DFT results

pristine Rh(111), ordered monolayer of the alkyne C12H5F17 (R-C≡CH → RCC* + ½ H2, R = 1H,1H,2H,2H-perfluorodecyl), Γ = 2.68 molecules nm⁻², 1/cell; rev-vdW-DF2 (remark: this kind of calculation missed its lab check); film thickness from the topmost atom of the uncoated substrate to the topmost atom of the monolayer, ignoring hydrogen: 11.7 Å
bare β-Ga2O3(010), ordered monolayer of the phosphonic acid C18H39O3P (R-PO(OH)2 → RPO3H* + H*, R = octadecyl, H* on a surface anion), 2.91 molecules per nm², 2 per cell; rev-vdW-DF2 (remark: this kind of calculation missed its lab check; protons moved, so the layer isn't quite the equation's product; includes a rearrangement of the surface); film thickness from the topmost atom of the uncoated substrate to the topmost atom of the monolayer, ignoring hydrogen: 14.4 Å
pristine (110) surface of rutile SnO2, ordered monolayer of the carboxylic acid C13H23F3O2 (R-COOH → RCOO* + H*, R = 12,12,12-trifluorododecyl, H* on a surface anion), Γ = 3.11 molecules nm⁻², 2/cell; rev-vdW-DF2 (remark: this kind of calculation missed its lab check; sensitive to the slab's thickness); film thickness from the topmost atom of the uncoated substrate to the topmost atom of the monolayer, ignoring hydrogen: 11.7 Å
bare monoclinic ZrO2(-111), ordered monolayer of the thiol C6HF5S (R-SH → RS* + H*, R = pentafluorophenyl, H* on a surface anion), 3.38 molecules per nm², 3 per cell; rev-vdW-DF2 (remark: this kind of calculation missed its lab check); film thickness from the topmost atom of the uncoated substrate to the topmost atom of the monolayer, ignoring hydrogen: 5.5 Å
pristine Ni(111), ordered monolayer of the amine C4H11N (R-NH2 → RNH2*, R = butyl), Γ = 5.5 molecules nm⁻², 2/cell; rev-vdW-DF2 (remark: this kind of calculation missed its lab check); film thickness from the topmost atom of the uncoated substrate to the topmost atom of the monolayer, ignoring hydrogen: 6.8 Å